## amorphous mixed oxide of indium, gallium and zinc in the atomic proportions 4:1:1, O atom (bonded to 3 In; to 4 In without the defect; 3.67 Å from the defect) at an O vacancy (charge 0; the missing O was bonded to 4 In; nearest metals In at 1.7 Å, In at 1.9 Å, In at 2.4 Å, In at 2.7 Å and In at 3.5 Å)
r²SCAN results
remark: not checked against measurements; a learned potential made the glass; with the core hole its sign may differ
O 1s binding energy shift without final-state effects, relative to the O average in the defect-free film: -0.09 eV
initial-state ΔBE(O 1s) vs. the same atom without the defect: -0.18 eV

## wurtzite AlN co-doped with Mg (16.7% of cation sites) and Si (16.7% of cation sites), film orientation (0001), -3% biaxial strain, Al32Mg8Si8N48 simulation cell, one quasi-random structure
r²SCAN+rVV10 results
ECN(N): 3.7
average bond length of N: 1.845 angstrom

## otherwise pristine Si(001)-2×1 surface except for one P atom located just underneath the site, reaction SiH2Cl* → SiH2* + Cl* (decomposition of an adsorbed fragment; the group's Cl moves to a surface Si atom that is three or more bonds from its site, and its Si atom bonds to a surface Si atom that is two bonds from its site) at the two atoms of one dimer (Si-SiH2Cl and Si-Cl), 2.36 nm² slab cell
transition-state theory on RPBE//r²SCAN+rVV10 results
remark: r2SCAN+rVV10 missed its lab check on barriers; a state with two lone dangling bonds may have a lower, spin-polarized form
log10 k (k in s⁻¹) at 400 °C: 7.2
log10 k (k in s⁻¹) at 600 °C: 8.3
log10 k (k in s⁻¹) at 800 °C: 9.0
log10 k (k in s⁻¹) at 1000 °C: 9.5

## the gas-phase dissociative electron attachment e⁻ + MgBr(OH) → Mg(OH) + Br⁻
B2GP-PLYP-D3(BJ)//ωB97X-D3(BJ) results
remark: not checked against measurements
thermochemical threshold Eth(0 K): 0.89 eV

## RhTe2 [Pa-3, cubic], crystal structure from r2SCAN
HSE06 + Boltzmann transport with a constant mean free path results
remark: the same calculation in r2SCAN missed its lab check
1/(e·abs(mean RH)) at 295 K: 3.60 ×10²² cm⁻³
295 K Hall mobility per nm of MFP: 1.13 cm²/Vs

## polar orthorhombic (Pca21) HfO2 with Er on 12.5% of the cation sites and compensating vacancies on 3.12% of the O sites, stress-free, one quasi-random Hf28Er4O62 cell
r²SCAN results
remark: not checked against measurements
⟨ε∞⟩: 4.57

## wurtzite ZnO [P63mc], Ga on Zn's site next to a vacancy of Zn, charge 0, spin 1/2, about C1 symmetry, nucleus: Zn with 4 O at 1.93 to 2.00 Å, 2.0 Å from the atom with the most spin
PBEsol on HSE06 geometries results
remark: the isotropic part lacks core polarization
isotropic hyperfine coupling constant of ⁶⁷Zn: -13.5 MHz
b(⁶⁷Zn) (hyperfine convention A∥ = a + 2b): -1.94 MHz

## O3 adsorbed on the β-Si3N4(0001) surface bearing 6.0 F and 6.0 NH groups per nm², molecular adsorption, coverage 0.67 nm⁻²
rev-vdW-DF2//r²SCAN+rVV10 results
remark: not checked against measurements; the gap nearly closes, so it's sensitive to the cell and method
adsorption energy, defined as E(adsorbate/surface) − E(surface) − E(free adsorbate): -0.29 eV

## amorphous InGaZnO4 with 6.9 OH groups per square nanometer, reaction O-H* + Ti(NMe2)4 → O-Ti(NMe2)3* + HNMe2 (first ligand exchange), 1.16 nm² slab cell
r²SCAN+rVV10 results
remark: one patch of a glass that a learned potential made; other bonds change too
ΔE_ZPE for the forward barrier, measured from the beginning of the path: -0.04 eV
zero-point energy correction to the transition-state energy relative to the separated reactants: -0.06 eV
change in zero-point energy from the separated reactants to the separated products: 0.01 eV

## theta-Al2O3, vacancy on the oxygen sublattice, charge +1, spin 1/2, on the O site with 3 Al at a mean 1.83 Å, about Cs symmetry, nucleus: O with 3 Al at 1.74 to 1.89 Å, 1.74 Å from the atom with the most spin, mean of 2 alike
HSE06 results
remark: this charge is never the stable one
¹⁷O HFC principal value Aii (lowest in magnitude): -22.2 MHz
¹⁷O principal hyperfine coupling constant (middle by magnitude): -22.7 MHz
largest-magnitude principal value of the ¹⁷O hyperfine tensor: -40.6 MHz
core correction A1c to the ¹⁷O Fermi-contact hyperfine coupling: 4.31 MHz

## bare Mo(110) surface, surface Mo atom (bonded to 10 Mo, and to Cl of the adsorbate; level with the adsorbate-free surface's top heavy atom; one of 6 alike) beside intact adsorbed TiCl4, 0.89 nm⁻² coverage
r²SCAN ΔSCF on r²SCAN+rVV10 geometries results
remark: its lab check passed, but had no case like this; partly dissociated, with a bond stretched by over 18%; at best metastable, as a reacted form is lower
BE(Mo 3d5/2) relative to the Fermi edge with single-line experimental calibration: 227.73 eV
Mo 3d5/2 binding energy shift relative to the substrate peak: -0.17 eV
Mo 3d5/2 core-level shift excluding final-state screening, relative to the same line of the substrate: 0.00 eV
final-state contribution to the Mo 3d5/2 core-level shift relative to the substrate peak: -0.17 eV

## zirconium at the coincidence-lattice interface of copper (111) with the titanium-terminated (111) face of TiN, area per solute 0.66 nm², supercell with 4:3 surface cells, rotation angle 30°, in-plane strains in TiN of -2.4% and -2.4%
r²SCAN results
remark: this method missed its lab check; an idealized interface, with no sites tried inside the TiN; the conductor would break within itself first
free-surface minus interface segregation energy per solute atom (Rice-Wang, negative = embrittling), with the solute on the Cu fracture surface: -0.21 eV
ΔW_sep per unit area, solute staying with the Cu slab on separation: -0.05 J/m2

## amorphous mixed oxide of indium, gallium and zinc in the atomic proportions 1:2:1, O atom (bonded to 2 Ga and 1 Zn at 1.81 to 1.98 Å), undefected host, quenched structure no. 4
LAK on r²SCAN geometries results
remark: such values missed their lab check; a learned potential made the glass
electric quadrupole coupling constant C_Q of the O-17 nucleus: 4.72 MHz

## beta-Ga2O3 [C2/m, monoclinic], defect pair of a vacancy on the gallium sublattice and substitutional silicon on the gallium site, charge -1, spin 1/2, on the Ga site with 4 O at a mean 1.84 Å and the Ga site with 4 O at a mean 1.84 Å, about Cs symmetry, nucleus: Ga with 6 O at 1.91 to 2.12 Å, 2.01 Å from the atom with the most spin
r²SCAN on HSE06 geometries results
remark: this charge is never the stable one
nuclear quadrupole coupling constant (NQCC) of gallium-69: 11.7 MHz
spin-up minus spin-down electron count in the atom's Voronoi cell: -0.007 electrons

## α-cristobalite SiO2(101) with 4.9 Q³ silanols/nm², surface O atom (bonded to Si, and to W of the adsorbate; 0.1 Å above the adsorbate-free surface's top heavy atom) beside the adsorbed product of the step O-WF5* + BEt3 → O-WEtF4* + BEt2F (earlier: WF6 binds at O-H and loses F as HF), 0.61 nm⁻² coverage
HSE06 ΔSCF on r²SCAN+rVV10 geometries results
remark: its lab check passed, but had no case like this; the product may have lower forms
O 1s core-electron binding energy (CEBE) from the adsorbate-free substrate's vacuum level on a scale anchored to one measured line: 538.46 eV
O 1s binding energy shift relative to the substrate peak: 0.51 eV

## wurtzite AlN with 33.3% Sc on the cation sublattice, film orientation (0001), -1% biaxial strain, Al32Sc16N48 simulation cell, one quasi-random structure
r²SCAN results
remark: not checked against measurements
static dielectric constant in the c-plane, strain-clamped: 9.34
static dielectric constant along c at fixed strain: 12.20